Simulation summary

Task: estimate the r2SCAN ΔSCF on r2SCAN+rVV10 geometries result for an O atom (in C2H5O; bonded to C, and to Hf of the surface) of reacted Si(OEt)4 (split into C6H15O3Si (on Hf and O) and C2H5O (on Hf)) on fluorinated monoclinic HfO2(001) surface with 7.6 bridging F atoms per nm² (coverage 0.95 per nm²) (remark: its lab check passed, but had no case like this; one of several forms of this termination; the surface is metastable, as it has a lower form; other products may be lower).
Answer: core-level O 1s binding energy (from the vacuum level of the adsorbate-free surface, calibrated to one measured line) 536.44 eV, core-level O 1s binding-energy shift (relative to the substrate's own line) 0.00 eV, initial-state part of the O 1s shift (relative to the substrate's own line) -0.62 eV and final-state (screening) part of the O 1s shift (relative to the substrate's own line) 0.62 eV

Q: What does r2SCAN ΔSCF on r2SCAN+rVV10 geometries give for a surface O atom (bonded to Si, and to N of the adsorbate; 1.6 Å below the adsorbate-free surface's top heavy atom) beside adsorbed atomic N on amorphous SiO2 bearing 4.1 silicon-bound CH3 groups per square nanometer (coverage 0.69 per nm²) (remark: its lab check passed, but had no case like this; one small patch, and a learned potential made the glass; at best metastable, as a reacted form is lower; a bond of the surface opens)?
A: The core-level O 1s binding energy (from the vacuum level of the adsorbate-free surface, calibrated to one measured line) is 537.98 eV, the core-level O 1s binding-energy shift (relative to the substrate's own line) is 0.64 eV, the initial-state part of the O 1s shift (relative to the substrate's own line) is 1.10 eV and the final-state (screening) part of the O 1s shift (relative to the substrate's own line) is -0.46 eV.